Simulation summary

When substitutional Br on the S site in rhombohedral AlCdSbS in R3m is calculated with a hydrogen-like model (on r²SCAN+rVV10's band mass) (remark: a hydrogen-like estimate), the donor level below the CBM (HSE06) is 0.02 eV and the deepest defect level from the nearest band edge (HSE06) is 0.02 eV.
We ran r²SCAN+rVV10 on Zr2PbN in P63/mmc and found that its shear modulus μ is 66 GPa and its elastic modulus (E) is 171 GPa.
We ran DFT (r2SCAN) on a (001)-oriented surface of orthorhombic yttrium disilicide (YSi2) in Cmcm and found that its surface energy per unit area is 0.83 J/m².
When hexagonal Nb3Te4 in P6_3/m is calculated with DFT (r2SCAN), the mass density is 7.07 g/cm³, the decomposition energy (negative if stable) is -41 meV per atom, the cohesive energy (E_coh) is 4.61 eV/atom and the total density of states (TDOS) at EF is 0.48 per eV per atom.
When monoclinic Zn2CdTe3 in Cc is calculated with DFT (r2SCAN), the bulk elastic modulus is 46 GPa.
When a neutral Ti vacancy defect in half-Heusler RhTiSb is calculated with DFT (r2SCAN), the change in total supercell magnetisation on introducing a vacancy is 2 μ_B.
When monoclinic ZnCu2SiSeS3 in Cm is calculated with hybrid DFT (HSE06), the computed electronic band gap is 2.26 eV.
We ran r²SCAN+U on a Zn interstitial in monoclinic Fe4La2Ba6O15 in Cc and found that its binding energy of an extra zinc atom to the host lattice is -2.02 eV, its single-Zn insertion potential is -1.01 V, its volume change on inserting one Zn atom is 15.0 Å^3 and its Δμ_tot of the cell upon incorporation of a single Zn atom is 0.00 μ_B.
When hexagonal Pt4CeB in P6/mmm is calculated with DFT (r2SCAN), the mass density is 15.62 g/cm³, the decomposition energy (negative if stable) is 22 meV per atom, the cohesive energy (E_coh) is 6.33 eV/atom and the total density of states (TDOS) at EF is 0.75 per eV per atom.
When the (211) tetragonal Zr3As surface in P4_2/n is calculated with r²SCAN+rVV10, the E_vac − EF is 3.89 eV.
When orthorhombic AuK2Sb in Cmcm is calculated with r²SCAN+rVV10, the magnetization M is 0.00 Bohr magnetons per atom.
When the (11-20) rhombohedral AlGaAsP surface in R3m is calculated with DFT (r2SCAN), the surface energy per unit area is 0.87 J/m².